DFT results

HSE06 predicts that O vacancy in CaBi2HfO6 [R3] (site 9b at 0.03 0.75 0.61) (remark: further charges may be stable) has a (+2/0) transition level above the valence band of 2.62 eV and a (+2/0) transition level below the conduction band of 1.66 eV. r²SCAN+rVV10 predicts that Ce(H2PO2)3·H2O [P-1] has a basal spacing of the crystal of 6.74 angstrom and a shortest interatomic distance between layers of 1.82 angstrom. r2SCAN predicts that the YRh4Si2 (100) surface [Pnma] (terminated by Rh over Y) has a surface energy γ of 2.07 J/m2. r2SCAN gives the (001) surface of Sr2PtSn2 [C2/m] (ending in SrSn over Sr) a directionally averaged tensile surface stress of 0.5 N/m.